First-principles data

r²SCAN+rVV10 run on anticotunnite caesium selenide finished: highest lattice vibrational frequency = 141 cm-1, highest longitudinal-optic mode frequency at the Brillouin zone centre = 141 cm-1, average phonon wavenumber = 65 cm-1, T_D derived from the average phonon frequency = 125 K, largest phonon DOS gap = 0 cm-1, E_ZPE = 12.1 meV atom⁻¹